Computed values

Formula, System, Method, Remark, Average first-shell distance around fluorine [Å], Smallest interatomic separation between F and its nearest neighbors (NN) [Å], Maximum nearest-neighbor (NN) distance d_max of F [Å], Distance of F from the ideal lattice position [Å], Mean bond distance between the atom to be replaced and its first neighbours in the perfect host crystal [Å]
α-Ga2O3 (R-3c) with F on 4.17% of the O sites (2.6×10²¹ cm⁻³), "periodic array of neutral dopants, at the undoped r2SCAN lattice, site symmetry 2", r²SCAN, not checked against measurements, 2.136, 2.008, 2.264, 0.13, 1.999